Computed values

When CaSnPb3S5 [Imm2] is calculated with PET-MAD-S 1.6 (machine-learned potential) (remark: doubtful: the cell and its end members may not have kept one structure), the energy of mixing from CaPb4S5 and CaSn4S5 in the Immm structure is 4.388 meV/atom.